DFT results

[RPBE] fault with a rigid-body translation of about [0.62 -0.62 0.62] originating from a 1/2[1 -1 1] antiphase domain boundary on (1 2 1) in CsCl-structure OsAl (remark: not checked against measurements; it slid to another displacement vector as it relaxed): antiphase boundary energy = 0.479 J/m²